{"compound": "β-Si3N4(0001) with mixed OH/NH termination (6.0 and 6.0 groups per nm², respectively)", "system": "reaction N-H* + RuO4 → N-RuO3(OH)*, 1.50 nm² supercell, gas pressure 10 Pa", "method": "transition-state theory on rev-vdW-DF2//r2SCAN+rVV10", "remark": "this method missed its lab check on sticking probabilities; a lower path may exist; the product can fall back, so it assumes a further step that takes 1 s; the slab has a lower form; with estimated vibrations", "log10 of the net rate per site in s⁻¹ at 150 °C, ignoring competing reactions": -29.9, "log10 of the net rate per site in s⁻¹ at 250 °C, ignoring competing reactions": -26.5, "log10 of the net rate per site in s⁻¹ at 350 °C, ignoring competing reactions": -24.2, "log10 of the net rate per site in s⁻¹ at 450 °C, ignoring competing reactions": -22.5}
{"compound": "fluorinated (-111)-oriented slab of monoclinic HfO2 with 18.3 × 10¹⁴ fluorine atoms per cm²", "system": "ligand transfer F* + HCl → Cl* + HF, which hands Cl to a top Hf atom (originally bonded to 5 F and 3 O), 1.31 nm² supercell", "method": "RPBE//r2SCAN+rVV10", "remark": "not checked against measurements; the ligand ends on another atom; the starting site has a lower form; the surface is metastable, as it has a lower form", "net reaction energy including product desorption, relative to the separated reactants [eV]": 0.64}